rev-vdW-DF2 run on pristine TiN(100), ordered monolayer of the sulfonic acid C8H18O3S (R-SO3H → RSO3* + ½ H2, R = octyl), packing density 3.2 molecules/nm², 2 per supercell finished: number of gauche defects in the tails = 0 per cell, average number of molecule–surface bonds = 2 per molecule, mean d(O_mol–Ti_surf) = 2.11 Å
rev-vdW-DF2 run on bare Ir(111), ordered monolayer of the alcohol C18H38O (R-OH → RO* + ½ H2, R = octadecyl), 5.24 molecules per nm², 1 per cell finished: number of gauche defects in the tails = 0 per cell, average number of molecule–surface bonds = 1 per molecule, O(molecule)–Ir(surface) bond length = 1.98 Å
rev-vdW-DF2 run on adsorbate-free β-phase Mo2N(001), ordered monolayer of the carboxylic acid C5H10O2 (R-COOH → RCOO* + ½ H2, R = butyl), packing density 3.69 molecules/nm², 2 per supercell (remark: r2SCAN+rVV10's magnetism here may be an artefact) finished: number of gauche defects in the tails = 0 per cell, average number of molecule–surface bonds = 2 per molecule, mean d(O_mol–Mo_surf) = 2.12 Å
rev-vdW-DF2 run on pristine RuAl(110), ordered monolayer of the carboxylic acid C12H24O2 (R-COOH → RCOO* + ½ H2, R = undecyl), packing density 5.32 molecules/nm², 2 per supercell (remark: r2SCAN+rVV10's magnetism here may be an artefact) finished: number of gauche defects in the tails = 0 per cell, average number of molecule–surface bonds = 2 per molecule, mean d(O_mol–Al_surf) = 1.90 Å, mean d(O_mol–Ru_surf) = 2.15 Å
rev-vdW-DF2 run on pristine AlN(10-10), ordered monolayer of the amine C12H27N (R-NH2 → RNH2*, R = dodecyl), packing density 3.24 molecules/nm², 1 per supercell (remark: protons moved, so the layer isn't quite the equation's product) finished: number of gauche defects in the tails = 0 per cell, average number of molecule–surface bonds = 1 per molecule, N(molecule)–Al(surface) bond length = 1.84 Å
rev-vdW-DF2 run on bare (111)-oriented aluminum surface, ordered monolayer of the carboxylic acid C19H38O2 (R-COOH → RCOO* + ½ H2, R = octadecyl), packing density 4.84 molecules/nm², 1 per supercell finished: number of gauche defects in the tails = 0 per cell, average number of molecule–surface bonds = 2 per molecule, mean d(O_mol–Al_surf) = 1.93 Å
rev-vdW-DF2 run on pristine MgO(100), ordered monolayer of the amine C12H27N (R-NH2 → RNH2*, R = dodecyl), packing density 3.25 molecules/nm², 2 per supercell finished: number of gauche defects in the tails = 0 per cell, average number of molecule–surface bonds = 1 per molecule, mean d(N_mol–Mg_surf) = 2.27 Å
rev-vdW-DF2 run on bare monoclinic WO3(001), ordered monolayer of the phosphonic acid C11H26NO3P (R-PO(OH)2 → RPO3H* + H*, R = 11-aminoundecyl, H* on a surface anion), 3.69 molecules per nm², 2 per cell (remark: protons moved, so the layer isn't quite the equation's product) finished: number of gauche defects in the tails = 0 per cell, average number of molecule–surface bonds = 1 per molecule, mean d(O_mol–W_surf) = 2.21 Å
rev-vdW-DF2 run on bare (100)-oriented copper surface, ordered monolayer of the alcohol C12H26O (R-OH → RO* + ½ H2, R = dodecyl), packing density 5.26 molecules/nm², 2 per supercell finished: number of gauche defects in the tails = 0 per cell, average number of molecule–surface bonds = 3 per molecule, mean d(O_mol–Cu_surf) = 2.11 Å
rev-vdW-DF2 run on bare (111)-oriented platinum surface, ordered monolayer of the alcohol C8H18O (R-OH → RO* + ½ H2, R = octyl), packing density 5 molecules/nm², 1 per supercell finished: number of gauche defects in the tails = 0 per cell, average number of molecule–surface bonds = 1 per molecule, O(molecule)–Pt(surface) bond length = 2.02 Å
rev-vdW-DF2 run on 4H-SiC(0001) with one OH on every top-layer Si atom, ordered monolayer of the silanetriol C6H7F9O3Si (O-H* + R-Si(OH)3 → O-Si(OH)2R* + H2O, R = 1H,1H,2H,2H-perfluorohexyl), packing density 2.44 molecules/nm², 1 per supercell (remark: on the hexagonally stacked one of this polytype's two terraces; the silanes aren't cross-linked) finished: number of gauche defects in the tails = 0 per cell, average number of molecule–surface bonds = 1 per molecule, Si(molecule)–O(surface) bond length = 1.66 Å
rev-vdW-DF2 run on bare (110)-oriented tantalum surface, ordered monolayer of the phosphonic acid C11H23O3P (R-PO(OH)2 → RPO3H* + ½ H2, R = undec-10-enyl), packing density 5.21 molecules/nm², 2 per supercell finished: number of gauche defects in the tails = 0 per cell, average number of molecule–surface bonds = 2.5 per molecule, mean d(O_mol–Ta_surf) = 2.29 Å
rev-vdW-DF2 run on bare (111)-oriented nickel surface, ordered monolayer of the alcohol C8H18O (R-OH → RO* + ½ H2, R = octyl), packing density 3.85 molecules/nm², 1 per supercell finished: number of gauche defects in the tails = 0 per cell, average number of molecule–surface bonds = 3 per molecule, mean d(O_mol–Ni_surf) = 1.96 Å
rev-vdW-DF2 run on bare monoclinic HfO2(001), ordered monolayer of the alcohol C10H5F17O (R-OH → RO* + H*, R = 1H,1H,2H,2H-perfluorodecyl, H* on a surface anion), 3.79 molecules per nm², 1 per cell finished: number of gauche defects in the tails = 0 per cell, average number of molecule–surface bonds = 2 per molecule, mean d(O_mol–Hf_surf) = 2.17 Å
rev-vdW-DF2 run on pristine GaN(10-10), ordered monolayer of the phosphonic acid C12H27O3P (R-PO(OH)2 → RPO3H* + H*, R = dodecyl, H* on a surface anion), packing density 3.04 molecules/nm², 1 per supercell (remark: protons moved, so the layer isn't quite the equation's product) finished: number of gauche defects in the tails = 0 per cell, average number of molecule–surface bonds = 2 per molecule, mean d(O_mol–Ga_surf) = 1.85 Å